DFT results

Task: estimate the DFT-r2SCAN result for V2Co3Pt3 in Pmmm, #47.
Answer: formation energy -0.3 eV per atom

Task: estimate the DFT-r2SCAN result for YCuSnS3 in Ama2, #40.
Answer: formation energy -1.2 eV per atom

Q: What does DFT-r2SCAN give for NaLiCO3 in P1, #1?
A: The formation energy is -2.0 eV per atom.

Task: estimate the r²SCAN+rVV10 result for Cs2HfCl5F in I4mm, #107.
Answer: formation energy -2.6 eV per atom